Computed values

Crystal & Space group & Theory & Remark & Energy of mixing from KO3Br and KO3I in the R3m structure [meV/atom] \\
\hline
K2O6IBr & R3m & DFT (LDA) & doubtful: it includes the strain energy of another functional's geometry & 16.45 \\